Calculated properties

Hf₃Cu₂Ge₃ in No. 63 / r2SCAN meta-GGA / field gradient Vzz (Cu): -1.69 ×10²¹ V/m² / field gradient's asymmetry (Cu): 0.81 / quadrupole coupling size (Cu): 9.00 MHz / highest NQR line (Cu): 4.97 MHz
Nb₃Cr₈Al in No. 160 / r2SCAN meta-GGA / field gradient Vzz (Al): -0.16 ×10²¹ V/m² / field gradient's asymmetry (Al): 0.00 / quadrupole coupling size (Al): 0.577 MHz / highest NQR line (Al): 0.173 MHz
Ba8Pd2PtAu in P2/m / r2SCAN meta-GGA / field gradient Vzz (Pd): 2.38 ×10²¹ V/m² / field gradient's asymmetry (Pd): 0.77 / quadrupole coupling size (Pd): 37.9 MHz / highest NQR line (Pd): 10.4 MHz
RhSnS₃ in No. 11 / r2SCAN+rVV10 / field gradient Vzz (Rh): 3.06 ×10²¹ V/m² / field gradient's asymmetry (Rh): 0.40 / field gradient Vzz (Sn): -4.38 ×10²¹ V/m² / field gradient's asymmetry (Sn): 0.18